When ordered In0.5Ga0.5Sb [#26] is calculated with HSE06, the calculated band gap is 0.41 eV. In experiments on In0.5Ga0.5Sb (alloy, F-43m), the band gap is 0.34 eV.
We ran HSE06 on YSc4InN6 [#6] and found that its calculated band gap is 1.57 eV.